Computed values

[B3LYP-D4/C-PCM with no outer waters] [Co(NH₃)₅(H₂O)]³⁺ dissolved in water, octahedral, S = 0: shortest bond length from Co to ammonia = 1.938 Å, longest bond length from Co to ammonia = 1.971 Å, bond length from Co to water = 1.992 Å